DFT results

| crystal | space group | functional | incompressibility [GPa] |
|---|---|---|---|
| Nb3Ru4Cu | I4/mmm | PET-MAD-S 1.6 (machine-learned potential) | 198 |
| LaTlInBiSe4 | P2/m | SOGGA11 | 31 |
| Pt4Ag2SeS5 | Cm | DFT (PBEsol) | 75 |
| WPt4 | I4/m | PET-MAD-S 1.6 (machine-learned potential) | 258 |